Within BEEF-vdW, a (110) film of PdCuZnAl (about 11 Å thick, with Sn for the outermost Al) is found to have a WF of 4.62 eV.

a (110)-oriented MnNiN2 surface (I-42d, tetragonal) (film 9.0 angstroms in thickness) was studied in HSEsol, where its WF equals 5.15 eV.

A (100) film of CaAu2GaAl (about 8 Å thick, with magnesium in place of the outermost aluminum) was studied in r²SCAN, where its WF equals 3.62 eV.

The (0001) surface of UPt3 (P63/mmc) (5.0 Å film) was studied in r²SCAN (remark: doubtful), where its WF equals 4.41 eV.

Within HSE06, a (110)-oriented Fe3PtPd2 surface (Pmmm, orthorhombic) (film 4.3 angstroms in thickness) is found to have a WF of 4.68 eV.

Within HSE06, a (100)-oriented HfCo2Al5 surface (I4/mmm, tetragonal) (film 5.9 angstroms in thickness) is found to have a WF of 4.45 eV.

The (10-10) surface of HCoO2 (R-3m) (8.2 Å film) was studied in BEEF-vdW, where its WF equals 6.00 eV.

Within LDA, a (110) film of GaO (about 9 Å thick, with aluminum in place of the outermost gallium) is found to have a WF of 4.70 eV.

a (010)-oriented Fe6PdNi5 surface (Cmmm, orthorhombic) (film 5.3 angstroms in thickness) was studied in HSE12s, where its WF equals 4.25 eV.

Within r²SCAN, a (100)-oriented NiAgZn4 surface (C2/m, monoclinic) (film 17.2 angstroms in thickness) is found to have a WF of 3.78 eV.

Within HSE06, a (10-10)-oriented Ti6CuGa2 surface (P-62m, hexagonal) (film 12.6 angstroms in thickness) is found to have a WF of 4.03 eV.

a (100)-oriented ordered Ta0.5Nb1.5C surface (Pmn21, orthorhombic) (film 6.1 angstroms in thickness) was studied in PBEsol, where its WF equals 3.60 eV.

Within BLYP, a (11-20) film of SrPdSb (~9 Å thick, indexed on the ordered crystal's axes, outermost Sb replaced by P) is found to have a WF of 2.75 eV.

a (100)-oriented BaPdSi3 surface (I4mm, tetragonal) (film 4.4 angstroms in thickness) was studied in PBEsol, where its WF equals 3.56 eV.

Within r2SCAN+SOC, a (10-10)-oriented Ca2MgIn6 surface (P-3m1, trigonal) (film 11.1 angstroms in thickness) is found to have a WF of 3.54 eV.

Within HSE06, a (10-10)-oriented ZrOsAs surface (P-62m, hexagonal) (film 22.7 angstroms in thickness) is found to have a WF of 3.79 eV.